r²SCAN gives BaCu2SiS4 in I-42m (on the lattice of SrCu2SiS4) an ε(0) of 10.
r²SCAN gives RbZnGaBr6 in P312 an ε(0) of 8.
PBEsol gives GaLiSSe in I2₁2₁2₁ ((001) plane strained biaxially by +0.75%) an ε(0) of 8.
PBEsol gives GaAlB2As4 in Amm2 (remark: doubtful) an ε(0) of 13.
PBEsol gives ZrGe2O6 in P-31m an ε(0) of 22.
PBEsol predicts that CaO₆PbSe in P312 has an ε(0) of 13.
r²SCAN predicts that ClFO₆Sc₂Se₂ in Pm has an ε(0) of 8.
PBEsol predicts that ordered Mg₀.₂₅Cd₀.₂₅Zn₀.₅S in I-42m (uniaxial [110] strain of -0.75%) has an ε(0) of 9.